{"compound": "Ti2Ni(100) slab", "space_group": "Fd-3m, No. 227", "system": "top layer a half layer of Ti, then 2 Ni", "method": "r²SCAN", "surface energy [J/m²]": 2.23}
{"compound": "K2CuNbS4(010) slab", "space_group": "Fddd, No. 70", "system": "top layer 2 S, then K2CuNb", "method": "r2SCAN+rVV10", "surface energy [J/m²]": 0.36}
{"compound": "Ca2InN", "space_group": "Cmcm", "system": "(001) surface, ending in Ca2InN over Ca2InN", "method": "r²SCAN", "surface energy [J/m²]": 0.69}
{"compound": "HfMnSi(001) slab", "space_group": "Pnma, No. 62", "system": "top layer Mn, then Si", "method": "r²SCAN", "surface energy [J/m²]": 2.32}